First-principles data

ZnInF6 (space group No. 148), (11-20) slab, 5.3 Å film / LDA / vacuum work function: 10.18 eV
Bi2Te2Se (space group No. 11) / PET-MAD-S 1.6 (machine-learned potential) / volume per atom: 33.9 A^3/atom
FeCoAl2, (110)-oriented film, about 8 Å thick, with Ir for the outermost Co / PBEsol+DMFT / calculated bandgap energy: 0.00 eV
Al3PAs2 (space group No. 186) / GGA-PBEsol / bulk modulus B_0: 77 GPa
Nb3Al2C (space group No. 213), Re incorporated on the Nb sublattice (Re_Nb), 1 in 12 / r²SCAN / length of lattice vector a: 7.061 Å / average of the 2 shortest interatomic distances from the doping site: 2.144 Å / change in cell volume per atom: -1.448 %
LaZrPd2 (space group No. 123), (110) slab, 7.1 Å film / r²SCAN / calculated bandgap energy: 0.00 eV
Au2ZnAgPd4In4 (space group No. 8) / r²SCAN / avg. distance from Ag to its 14 NNs: 3.048 Å / avg. distance from Zn to its 14 NNs: 3.016 Å
NiSbO4 (space group No. 109) / HSE (remark: doubtful) / calculated bandgap energy: 0.72 eV